Calculations on WF6 adsorbed on a full inhibitor layer of acetylacetone (enol) (bound by Hacac + NH2* → C5H7O2* + NH3; 3.4 per nm²) on amorphous Si3N4 with 4.3 NH2 and 4.3 NH per nm² (1.16 nm² cell, gas at 10 Pa) with transition-state theory on HSE06-D3(BJ)//r²SCAN+rVV10 (remark: not checked against measurements; one patch of a glass that a learned potential made; the slab has a lower form; with estimated vibrations) yield a common logarithm of the fraction of sites occupied by the intact molecule at equilibrium at 400 °C, disregarding reactions of -10.0.
Calculations on a surface Ru atom (bonded to 9 Ru, and to Al of the adsorbate; level with the adsorbate-free surface's top heavy atom; one of 3 alike) beside reacted AlMe3 (split into CH3Al (on Ru) and 2 × CH3 (on Ru)) on clean (0001) surface of ruthenium (surface coverage 0.99 nm⁻²) with r²SCAN on r²SCAN+rVV10 geometries (remark: other products may be lower) yield a net Bader charge of the ruthenium atom in the ground state of -0.46 e and a final-state partial charge on Ru from Bader analysis, including the charge of the core hole of -0.67 e.
With r²SCAN+rVV10, we obtain for the reaction Cl* + H* → HCl (ligand's removal by adsorbed hydrogen; following HCl → Cl* + H*) on clean (110) surface of W (1.13 nm² supercell) (remark: not checked against measurements) an activation barrier of 2.63 eV, a reverse activation barrier measured from the adsorbed final state of 0.02 eV and an overall barrier height, largest energy difference between any state and a later, higher one, counting desorption of 3.04 eV.
With HSE06 on r²SCAN geometries, we obtain for an In atom (neighbours O at 2.08, 2.17, 2.35 and 2.48 Å; nearest metal Ga at 2.97 Å; 1.99 Å from the defect) with the most spin in its sphere at an O vacancy holding one H (charge 0; as H on metal; the missing O was bonded to 1 In, 1 Ga and 1 Zn; nearest metals Ga at 1.8 Å, In at 2.0 Å, Zn at 2.5 Å, Zn at 2.8 Å and Ga at 3.6 Å) in InGaZnO4 in the amorphous state (remark: a learned potential made the glass; it may ionize in a larger cell; this form is never the stable one in HSE06) a spin-up minus spin-down s-electron count in the atomic PAW sphere of 0.211 electrons, a p-projected spin density integrated over the atomic PAW sphere of 0.071 electrons and a net spin of d character in the atom's projector augmented-wave sphere of 0.010 electrons.
With DFT-r2SCAN, we obtain for wurtzite AlN with Y on 8.33% of the cation sites (stress-free, one quasi-random Al44Y4N48 cell) (remark: the same calculation in r2SCAN+rVV10 missed its lab check) a square of the thickness-mode electromechanical coupling factor kt of 8.4 %.
With r²SCAN+rVV10, we obtain for the band of the bend of H bonded to two Si (mixed with the bend of SiH bonded to two Ge; the higher in wavenumber of 2 such; one mode per cell) at the reacting site after the step Cl* + H* → HCl(g) (with both atoms from the first of two neighbouring top atoms that aren't dimerised (SiH-Cl and SiH-H); each site atom also has an outer H) on otherwise H-covered Ge(001)-2×1, with its top layer of Si (2.6 nm² surface cell) (remark: the product may have lower forms) a relative contribution of the named vibration to the band of 50 %.
With ωB97X-D3(BJ), we obtain for gaseous Rh(O)H⁺ (quartet, cation of: hydridooxorhodium) a Rh–O distance of 1.700 Å, a Rh–H distance of 1.521 Å and a bond angle ∠(H–Rh–O) of 88 degrees.
Calculations on the bimolecular gas-phase exchange InCl3 + Si2H6 → InHCl2 + SiH3SiH2Cl with r²SCAN-D4//ωB97X-D3(BJ) (remark: not checked against measurements) yield an activation enthalpy at 298 K relative to the separated reactants on the singlet surface of 58.8 kJ mol⁻¹.
With r²SCAN-D4//ωB97X-D3(BJ), we obtain for the gas-phase dissociative electron attachment e⁻ + Si(NMe2)(OEt) → Si(OEt)⁻ + NMe2 (remark: not checked against measurements) a thermochemical threshold at 0 K of 3.10 eV.
With DFT-HSE06, we obtain for an osmium atom occupying a zirconium lattice site in monoclinic ZrO2 (P21/c, No. 14) (spin magnetic moments of 1 and 0 μB in charge states -3 and -4, respectively, metastable in charge state -3) (remark: one charge is never the lowest (negative U); the host also self-traps holes; such values missed their lab check) a luminescence band width at 0 K for capture of a hole by the defect with charge -4 of 0.51 eV.
With PBE0-D3(BJ)//ωB97X-D3(BJ), we obtain for the gas-phase electron-impact dissociative ionization e + BiI3 → BiI2⁺ + I + 2e (remark: not checked against measurements) a thermochemical threshold at 0 K of 9.68 eV.
With r²SCAN+rVV10, we obtain for wurtzite Al0.75Sc0.25N doped with Zr (6.25% of cation sites), charge-compensated by cation vacancies (2.08% of cation sites) (relaxed lattice parameters and positions (zero stress), one Al32Sc12Zr3N48 SQS, no configurational averaging) a CN_eff(N) of 3.7 and an average bond distance of N to its bonded neighbors of 1.943 Å.
Calculations on dissociation of adsorbed cyclo[C(O)CCHCH2CCHCHCH2] into cyclo[CCCH2CHCHCCH2CH]* and O* on Rh(211) with harmonic transition-state theory on rev-vdW-DF2 (remark: this method missed its lab check on barriers) yield a log10(kf/s⁻¹) at 200 °C of 5.9, a log10(kf/s⁻¹) at 300 °C of 7.1, a log10(kf/s⁻¹) at 400 °C of 7.9 and a log10 of the reverse rate constant in s⁻¹ at 300 °C, per site at unit coverages of 5.1.
Calculations on slip by 1/2[1-10] on (111) in ZnSe (F-43m, No. 216) (shuffle set, 2% biaxial compressive strain in the slip plane) with LDA on r²SCAN geometries (remark: not checked against measurements) yield an unstable stacking energy, atoms relaxed only perpendicular to the fault plane of 816 mJ/m².
Calculations on the gas-phase reaction MoOF4 + Si(OCH3)(OSiH3)3 → MoO(CH3O)F3 + SiF(OSiH3)3 (second reactant: a molecular model of a methoxy group; surface modeled: silica) with transition-state theory with Eckart tunneling on r²SCAN-D4//ωB97X-D3(BJ) (remark: not checked against measurements; overstated, as the saddle lies below the reactants) yield a decadic logarithm of the reaction rate constant in cm³ per molecule per second at 100 °C in the high-pressure limit of -17.9, a decadic logarithm of the reaction rate constant in cm³ per molecule per second at 200 °C in the high-pressure limit of -17.8, a decadic logarithm of the reaction rate constant in cm³ per molecule per second at 300 °C in the high-pressure limit of -17.6 and a decadic logarithm of the reaction rate constant in cm³ per molecule per second at 400 °C in the high-pressure limit of -17.4.
With PBEsol on r²SCAN geometries, we obtain for Al interstitial in a-TiN (optimized from starting points in the largest free-volume pockets, avg. over sites) (remark: the same calculation in r2SCAN missed its lab check; a learned potential made the glass; the glass settled further at some sites; other atoms move most in some hops; some hops don't start from their lowest state; single hops understate the barrier to diffusion) a lowest hopping barrier (single jump) of 1.54 eV and a saddle-point solution energy of the lowest-barrier hop vs. bulk Al of 1.80 eV.